formula	space group	functional	E_CBM − E_pin for n-type doping [eV]	p-type doping limit relative to the valence band maximum [eV]	larger of the doping-limit offsets EC − E_lim(n) and E_lim(p) − EV [eV]
monoclinic Na5AgGe2S7	C2/c, #15	the study of doping limits (r2SCAN, against HSE06's band edges)	1.08	0.26	1.08